Calculations on Ni2RhPd [I4/mmm] with r2SCAN meta-GGA yield a ratio of absorption cross-section to particle volume for a small sphere suspended in water at wavelengths of 400 to 700 nm of 12 μm²/μm³ and a ratio of absorption cross-section to particle volume for a small sphere suspended in water at wavelengths of 700 to 1350 nm of 2.8 μm²/μm³.
Calculations on tetragonal Cu1 Y5 Zn4 [P4/mmm] with r2SCAN meta-GGA yield a ratio of absorption cross-section to particle volume for a small sphere suspended in water at wavelengths of 400 to 700 nm of 17 μm²/μm³ and a ratio of absorption cross-section to particle volume for a small sphere suspended in water at wavelengths of 700 to 1350 nm of 7.8 μm²/μm³.
Calculations on hexagonal Mo1 Ru7 [P-6m2] with r2SCAN meta-GGA yield a ratio of absorption cross-section to particle volume for a small sphere suspended in water at wavelengths of 400 to 700 nm of 5.9 μm²/μm³ and a ratio of absorption cross-section to particle volume for a small sphere suspended in water at wavelengths of 700 to 1350 nm of 2.7 μm²/μm³.
Calculations on La2Au3Al6 [P-62m] with r2SCAN meta-GGA yield a ratio of absorption cross-section to particle volume for a small sphere suspended in water at wavelengths of 400 to 700 nm of 14 μm²/μm³ and a ratio of absorption cross-section to particle volume for a small sphere suspended in water at wavelengths of 700 to 1350 nm of 6.5 μm²/μm³.
With r2SCAN meta-GGA, we obtain for orthorhombic Pt1 Sn2 [Pnnm] a ratio of absorption cross-section to particle volume for a small sphere suspended in water at wavelengths of 400 to 700 nm of 14 μm²/μm³ and a ratio of absorption cross-section to particle volume for a small sphere suspended in water at wavelengths of 700 to 1350 nm of 7.3 μm²/μm³.
Calculations on hexagonal Cu3 Si1 Zn2 [P6_3/mmc] with r2SCAN meta-GGA yield a ratio of absorption cross-section to particle volume for a small sphere suspended in water at wavelengths of 400 to 700 nm of 10 μm²/μm³ and a ratio of absorption cross-section to particle volume for a small sphere suspended in water at wavelengths of 700 to 1350 nm of 4.0 μm²/μm³.
With r2SCAN meta-GGA, we obtain for LaNiSb [P63mc] a ratio of absorption cross-section to particle volume for a small sphere suspended in water at wavelengths of 400 to 700 nm of 16 μm²/μm³ and a ratio of absorption cross-section to particle volume for a small sphere suspended in water at wavelengths of 700 to 1350 nm of 5.5 μm²/μm³.
Calculations on orthorhombic Ge3 Rh1 V12 [Pmmm] with r2SCAN meta-GGA yield a ratio of absorption cross-section to particle volume for a small sphere suspended in water at wavelengths of 400 to 700 nm of 11 μm²/μm³ and a ratio of absorption cross-section to particle volume for a small sphere suspended in water at wavelengths of 700 to 1350 nm of 3.0 μm²/μm³.
Calculations on tetragonal Ag2 La1 Pd4 [I4/mmm] with r2SCAN meta-GGA yield a ratio of absorption cross-section to particle volume for a small sphere suspended in water at wavelengths of 400 to 700 nm of 16 μm²/μm³ and a ratio of absorption cross-section to particle volume for a small sphere suspended in water at wavelengths of 700 to 1350 nm of 6.1 μm²/μm³.
Calculations on Ag2CuTeS4 [I-4] with r2SCAN meta-GGA yield a ratio of absorption cross-section to particle volume for a small sphere suspended in water at wavelengths of 400 to 700 nm of 17 μm²/μm³ and a ratio of absorption cross-section to particle volume for a small sphere suspended in water at wavelengths of 700 to 1350 nm of 3.3 μm²/μm³.
Calculations on CaMgNiGe2 [I-4m2] with r2SCAN meta-GGA yield a ratio of absorption cross-section to particle volume for a small sphere suspended in water at wavelengths of 400 to 700 nm of 17 μm²/μm³ and a ratio of absorption cross-section to particle volume for a small sphere suspended in water at wavelengths of 700 to 1350 nm of 9.7 μm²/μm³.
With r2SCAN meta-GGA, we obtain for Ca3NiCu8 [R-3m] a ratio of absorption cross-section to particle volume for a small sphere suspended in water at wavelengths of 400 to 700 nm of 26 μm²/μm³ and a ratio of absorption cross-section to particle volume for a small sphere suspended in water at wavelengths of 700 to 1350 nm of 4.2 μm²/μm³.